DFT results

| crystal | symmetry | system | functional | remark | result | measured |
|---|---|---|---|---|---|---|
| LaO<sub>8</sub>Ta<sub>2</sub>Y | C2, monoclinic | molybdenum dopant on a tantalum site (site 2 of 2), substitution level 1/8 | B3LYP | - | computed gap between filled and empty levels 2.478 eV; net spin moment of the cell 1 μB; largest spin moment on one atom 0.461 μB | - |
| Te | Pm-3m, cubic | (001) surface, film 9.6 angstroms in thickness | LDA | - | density of states within about 0.2 eV of the Fermi level 0.703 states/eV per atom | - |
| Li<sub>2</sub>MoO<sub>6</sub>Zr | R3, rhombohedral | neutral molybdenum on the zirconium site, 40-atom host supercell, chemical potentials taken from the elemental phases | PBE | - | formation energy 4.63 eV | - |
| ordered Ta<sub>0.5</sub>Nb<sub>0.5</sub>P | P-6m2, hexagonal | - | PBEsol | - | density of states within about 0.4 eV of the Fermi level 0.230 states/eV per atom | - |
| ordered Si<sub>0.5</sub>Ge<sub>0.5</sub> | C2/c, monoclinic | neutral germanium on the silicon site, in the silicon-rich limit, using a cell of 64 atoms | optB88-vdW | doubtful: it includes the strain energy of another functional's geometry | formation energy 0.03 eV | - |
| AgGeSc | P-62m, hexagonal | (10-10) surface, film 15.7 angstroms in thickness | r2SCAN | - | work function 4.24 eV | - |
| monoclinic O<sub>2</sub>Zr | P2<sub>1</sub>/c, monoclinic | (001) surface, film 10.4 angstroms in thickness | LAK | - | electron affinity 3.46 eV | O2Zr (phase not stated): electron affinity = 2.07 eV |
| ordered Na<sub>0.5</sub>Li<sub>0.5</sub>Cl | R-3m, rhombohedral | (11-20) surface, film 11.3 angstroms in thickness | PBE+D3(BJ) | - | electron affinity 1.78 eV | - |
| AuSn<sub>2</sub> | Fm-3m, cubic | (111) surface, film 3.9 angstroms in thickness | PBEsol | - | mean distance to the nearest neighbour 2.865 Å; distance between the film's outermost nuclei 1.765 Å; shortest distance between two atoms 2.865 Å | - |
| AlAs<sub>3</sub>GaIn | P3m1, trigonal | (11-20) surface, film 8.2 angstroms in thickness | PBE+D3(BJ) | - | electron affinity 3.97 eV | - |
| BiSb<sub>3</sub>Se<sub>6</sub> | - | neutral bismuth on the antimony site (site 1 of 3) in a sheet, 20 atoms/cell | HSE03 | - | ionization potential 5.75 eV | - |
| AlN<sub>5</sub>Sc<sub>3</sub>Y | R3m, rhombohedral | neutral missing nitrogen atom (site 3 of 5), 30-atom host supercell, chemical potentials taken from the elemental phases | r2SCAN | doubtful | formation energy 3.37 eV | - |
| Zr2CN | R-3m | (10-10) surface, 4.7 Å film | PBE | - | density of states within about 0.2 eV of the Fermi level 0.548 states/eV per atom | - |
| ordered In<sub>0.2</sub>Ga<sub>0.8</sub>P<sub>0.6</sub>As<sub>0.4</sub> | Cm, monoclinic | - | PBEsol | - | longitudinal speed of sound in a polycrystal 5.261 km/s; transverse speed of sound in a polycrystal 3.025 km/s; elastic Debye temperature 356.6 K | - |
| HfSSe | P-6m2, hexagonal | arsenic dopant on a selenium site, substitution level 1/8 | r2SCAN+rVV10 | doubtful | density of states within about 0.4 eV of the Fermi level 0.235 states/eV per atom | - |
| cotunnite-type H<sub>2</sub>Sr | - | - | PBEsol | - | formation energy -0.59 eV/atom | formation enthalpy = -177 kJ/mol (α, PbCl2 type, 298 K) |